formula & space group & functional & B$_0$ [GPa] \\
\hline
ThTcGaH2 & Cmcm & r2SCAN & 117 \\
CuMn3O7 & P-1 & r2SCAN+U & 111 \\